Computed values

- SnPb4Te5 in R-3m, rhombohedral, -3% biaxial strain in the (0001) plane, other dimensions held: GFN1-xTB (tight binding) energy relative to the unstrained cell 34.62 meV/atom, mean in-plane stress, positive in tension -6.596 GPa